Calculated properties

transition-state theory on rev-vdW-DF2//r²SCAN+rVV10 (no better than guessing on published processes) predicts that the initial uptake of bis(ethylcyclopentadienyl)ruthenium after the inhibitor butylamine (100 Pa; a full layer wherever it stays) on bare Ru(0001) vs. amorphous Si3N4, NH2 and NH densities 4.3 and 4.3 nm⁻² (precursor at 10 Pa) (remark: this method missed its lab check on sticking probabilities; first steps on ideal surfaces, not a film's selectivity; one patch of a glass that a learned potential made; the slab has a lower form; this approach missed its lab check on selectivity; uptake on Ru(0001) is rough; uptake on Si3N4 is rough) has a log10 of the uptake rate on Ru(0001) over that on Si3N4 (150 °C) of 16.9, a log10 of the uptake rate on Ru(0001) over that on Si3N4 (250 °C) of 13.7 and a log10 of the uptake rate on Ru(0001) over that on Si3N4 (350 °C) of 11.5.